Simulation summary

Cu3Au-type AuAg3; HSE06; calculated bandgap: 0.0 eV
Hg2 Mg2 S1 Te3 (Pmm2); PBEsol; bulk modulus K: 41 GPa